Simulation summary

We ran LAK on r2SCAN geometries on an O atom (bonded to 3 Ga; 3.46 Å from the defect) at an O vacancy holding two H (charge 0; as two H on metals; the missing O was bonded to 1 In, 1 Ga and 1 Zn; nearest metals Ga at 1.7 Å, Zn at 1.8 Å, In at 2.7 Å, Zn at 2.8 Å and In at 3.5 Å) in amorphous InGaZnO4 of low density (5.24 g/cm³) (remark: such values missed their lab check; a learned potential made the glass) and found that its oxygen-17 quadrupolar coupling C_Q is 4.67 MHz.